First-principles data

| crystal | symmetry | system | theory | remark | result |
|---|---|---|---|---|---|
| Co2Mn0.25Hf0.75Sn | Fm-3m | disordered solid solution | r2SCAN | - | site-averaged size of the atomic-sphere spin moment on cobalt 1.14 Bohr magnetons; site-averaged size of the atomic-sphere spin moment on hafnium 0.16 Bohr magnetons; site-averaged size of the atomic-sphere spin moment on manganese 3.63 Bohr magnetons |
| Mg0.938Mn0.062Te | P6_3mc | disordered solid solution | r²SCAN+rVV10 | - | site-averaged size of the atomic-sphere spin moment on manganese 4.41 Bohr magnetons |
| LuV0.75Ni0.25O3 | Pnma | disordered solid solution | r²SCAN+U | - | site-averaged size of the atomic-sphere spin moment on vanadium 1.28 Bohr magnetons; site-averaged size of the atomic-sphere spin moment on nickel 1.67 Bohr magnetons |
| LaCu0.25Al0.75O3 | R-3c | disordered solid solution | r2SCAN | - | site-averaged size of the atomic-sphere spin moment on copper 0.94 Bohr magnetons |
| Ba5V1.25Co3.75O14 | C2/m | random alloy | r²SCAN+U | The cell didn't keep the structure that is given, since the atoms of one kind of site moved 0.35 Å together, so its values are those of a distorted form | site-averaged size of the atomic-sphere spin moment on cobalt 1.30 Bohr magnetons; site-averaged size of the atomic-sphere spin moment on vanadium 0.17 Bohr magnetons; site-averaged size of the atomic-sphere spin moment on oxygen 0.09 Bohr magnetons |
| W0.25Fe0.75 | Im-3m | disordered solid solution | r2SCAN | - | site-averaged size of the atomic-sphere spin moment on iron 2.56 Bohr magnetons; site-averaged size of the atomic-sphere spin moment on tungsten 0.31 Bohr magnetons |
| Gd0.375Y0.625VO4 | I41/amd | random alloy | r2SCAN | - | site-averaged size of the atomic-sphere spin moment on gadolinium 6.87 Bohr magnetons |
| Ni3Ge0.25Fe0.75 | Pm-3m | disordered solid solution | r2SCAN | - | site-averaged size of the atomic-sphere spin moment on nickel 0.70 Bohr magnetons; site-averaged size of the atomic-sphere spin moment on iron 3.21 Bohr magnetons |
| Pb0.25Ir0.75O2 | P4_2/mnm | disordered solid solution | r2SCAN | - | site-averaged size of the atomic-sphere spin moment on iridium 0.17 Bohr magnetons |
| V0.5Cr0.5B2 | P6/mmm | disordered solid solution | r2SCAN | - | site-averaged size of the atomic-sphere spin moment on chromium 1.89 Bohr magnetons; site-averaged size of the atomic-sphere spin moment on vanadium 0.28 Bohr magnetons |
| Co0.5Rh0.5Al | Pm-3m | disordered solid solution | r2SCAN | - | site-averaged size of the atomic-sphere spin moment on cobalt 0.78 Bohr magnetons; site-averaged size of the atomic-sphere spin moment on rhodium 0.06 Bohr magnetons |
| Cd0.875Cr0.125Se | P6_3mc | disordered solid solution | r²SCAN+rVV10 | - | site-averaged size of the atomic-sphere spin moment on chromium 3.45 Bohr magnetons |
| Ni0.25Fe0.75TiO3 | R-3 | disordered solid solution | r²SCAN+U | - | site-averaged size of the atomic-sphere spin moment on iron 3.42 Bohr magnetons; site-averaged size of the atomic-sphere spin moment on nickel 1.70 Bohr magnetons |
| Zn0.25Fe0.75V2O4 | I41/a | random alloy | r²SCAN+U | - | site-averaged size of the atomic-sphere spin moment on iron 3.32 Bohr magnetons; site-averaged size of the atomic-sphere spin moment on vanadium 1.53 Bohr magnetons |
| GdBiSn2O7 | Fd-3m | disordered solid solution | r2SCAN | The cell didn't keep the structure that is given, since the atoms of one kind of site moved 0.21 Å together, so its values are those of a distorted form | site-averaged size of the atomic-sphere spin moment on gadolinium 6.85 Bohr magnetons |
| V0.75Mn0.25O2 | Pnma | disordered solid solution | r²SCAN+U | - | site-averaged size of the atomic-sphere spin moment on manganese 2.78 Bohr magnetons; site-averaged size of the atomic-sphere spin moment on vanadium 0.81 Bohr magnetons; site-averaged size of the atomic-sphere spin moment on oxygen 0.05 Bohr magnetons |
| Gd2TiRuO7 | Fd-3m | disordered solid solution | r2SCAN | - | site-averaged size of the atomic-sphere spin moment on gadolinium 6.82 Bohr magnetons; site-averaged size of the atomic-sphere spin moment on ruthenium 1.19 Bohr magnetons |
| Co2Fe0.5Ti0.5Ga | Fm-3m | random alloy | r2SCAN | - | site-averaged size of the atomic-sphere spin moment on cobalt 1.07 Bohr magnetons; site-averaged size of the atomic-sphere spin moment on iron 2.97 Bohr magnetons; site-averaged size of the atomic-sphere spin moment on titanium 0.38 Bohr magnetons |
| V0.5Cr1.5O3 | R-3c | random alloy | r²SCAN+U | - | site-averaged size of the atomic-sphere spin moment on chromium 2.39 Bohr magnetons; site-averaged size of the atomic-sphere spin moment on vanadium 1.47 Bohr magnetons |
| Ti0.5V3.5O7 | P1 | disordered solid solution | r²SCAN+U | - | site-averaged size of the atomic-sphere spin moment on vanadium 1.22 Bohr magnetons; site-averaged size of the atomic-sphere spin moment on titanium 0.06 Bohr magnetons |
| Y0.125Gd0.875TiO3 | Pnma | random alloy | r²SCAN+U | - | site-averaged size of the atomic-sphere spin moment on gadolinium 6.82 Bohr magnetons; site-averaged size of the atomic-sphere spin moment on titanium 0.67 Bohr magnetons |
| (Ti0.75Al0.25)2O3 | P-1 | disordered solid solution | r²SCAN+U | - | site-averaged size of the atomic-sphere spin moment on titanium 0.63 Bohr magnetons |
| Co0.5Mn0.5Si | P2_13 | disordered solid solution | r2SCAN | - | site-averaged size of the atomic-sphere spin moment on manganese 1.77 Bohr magnetons; site-averaged size of the atomic-sphere spin moment on cobalt 0.48 Bohr magnetons; site-averaged size of the atomic-sphere spin moment on silicon 0.06 Bohr magnetons |
| CuB0.5Fe0.5S2 | I-42d | disordered solid solution | r2SCAN | - | site-averaged size of the atomic-sphere spin moment on iron 3.29 Bohr magnetons |